Calculated properties

Calculations on interstitial hydrogen in amorphous InGaZnO4 quenched at 3 K/ps with r2SCAN + transition-state theory (remark: a learned potential made the glass; the activation energy is too high, to judge by measurements) yield a standard deviation over samples of the activation energy of the defect's diffusivity (charge +1, 100 to 400 °C) of 0.13 eV.